[r²SCAN] VFe6Si (space group P4/mmm): plasma frequency = 3.98 eV, rms Fermi velocity = 3.14 ×10⁵ m/s, resistivity times mean free path = 11.7 ×10⁻¹⁶ Ω m², lowest plasma frequency = 3.53 eV, highest plasma frequency = 4.19 eV, resistivity times mean free path along best axis = 11.2 ×10⁻¹⁶ Ω m²
[r²SCAN] Ba2Au4GaSi3 (space group P-4m2): plasma frequency = 4.92 eV, rms Fermi velocity = 6.84 ×10⁵ m/s, resistivity times mean free path = 14.3 ×10⁻¹⁶ Ω m², lowest plasma frequency = 4.04 eV, highest plasma frequency = 5.30 eV, resistivity times mean free path along best axis = 12.0 ×10⁻¹⁶ Ω m²
[r²SCAN] Mg2Zr3Ag2 (space group Cmmm): plasma frequency = 3.70 eV, rms Fermi velocity = 4.34 ×10⁵ m/s, resistivity times mean free path = 17.3 ×10⁻¹⁶ Ω m², lowest plasma frequency = 2.51 eV, highest plasma frequency = 4.26 eV, resistivity times mean free path along best axis = 13.7 ×10⁻¹⁶ Ω m²
[r²SCAN] MgCu5Ge2 (space group P4/mmm): plasma frequency = 5.85 eV, rms Fermi velocity = 9.36 ×10⁵ m/s, resistivity times mean free path = 14.1 ×10⁻¹⁶ Ω m², lowest plasma frequency = 5.72 eV, highest plasma frequency = 6.10 eV, resistivity times mean free path along best axis = 13.0 ×10⁻¹⁶ Ω m²
[r²SCAN] ScCu6Au6 (space group Immm): plasma frequency = 5.13 eV, rms Fermi velocity = 6.67 ×10⁵ m/s, resistivity times mean free path = 13.3 ×10⁻¹⁶ Ω m², lowest plasma frequency = 4.51 eV, highest plasma frequency = 5.49 eV, resistivity times mean free path along best axis = 11.8 ×10⁻¹⁶ Ω m²
[r²SCAN+rVV10] Cu2InTe3 (space group Cc): plasma frequency = 2.95 eV, rms Fermi velocity = 4.79 ×10⁵ m/s, resistivity times mean free path = 29.0 ×10⁻¹⁶ Ω m², lowest plasma frequency = 2.69 eV, highest plasma frequency = 3.29 eV, resistivity times mean free path along best axis = 23.1 ×10⁻¹⁶ Ω m²
[r²SCAN] La5NS4 (space group R-3m): plasma frequency = 4.42 eV, rms Fermi velocity = 6.33 ×10⁵ m/s, resistivity times mean free path = 17.3 ×10⁻¹⁶ Ω m², lowest plasma frequency = 4.26 eV, highest plasma frequency = 4.71 eV, resistivity times mean free path along best axis = 15.5 ×10⁻¹⁶ Ω m²
[r²SCAN] Pt5Ge (space group C2/m): plasma frequency = 3.06 eV, rms Fermi velocity = 2.86 ×10⁵ m/s, resistivity times mean free path = 17.5 ×10⁻¹⁶ Ω m², lowest plasma frequency = 2.82 eV, highest plasma frequency = 3.42 eV, resistivity times mean free path along best axis = 14.6 ×10⁻¹⁶ Ω m²
[r²SCAN] LaAgZn2 (space group F-43m): plasma frequency = 3.81 eV, rms Fermi velocity = 5.43 ×10⁵ m/s, resistivity times mean free path = 19.5 ×10⁻¹⁶ Ω m²
[r²SCAN] Ca7Sb3N2 (space group Cmmm): plasma frequency = 1.92 eV, rms Fermi velocity = 3.07 ×10⁵ m/s, resistivity times mean free path = 45.4 ×10⁻¹⁶ Ω m², lowest plasma frequency = 1.37 eV, highest plasma frequency = 2.32 eV, resistivity times mean free path along best axis = 31.0 ×10⁻¹⁶ Ω m²
[r²SCAN] Mg2NiGa8 (space group P4/mmm): plasma frequency = 7.28 eV, rms Fermi velocity = 10.1 ×10⁵ m/s, resistivity times mean free path = 10.0 ×10⁻¹⁶ Ω m², lowest plasma frequency = 6.52 eV, highest plasma frequency = 7.63 eV, resistivity times mean free path along best axis = 9.33 ×10⁻¹⁶ Ω m²
[r²SCAN] Y2Ir4CuP3 (space group P-4m2): plasma frequency = 3.30 eV, rms Fermi velocity = 4.75 ×10⁵ m/s, resistivity times mean free path = 22.6 ×10⁻¹⁶ Ω m², lowest plasma frequency = 2.27 eV, highest plasma frequency = 3.71 eV, resistivity times mean free path along best axis = 17.9 ×10⁻¹⁶ Ω m²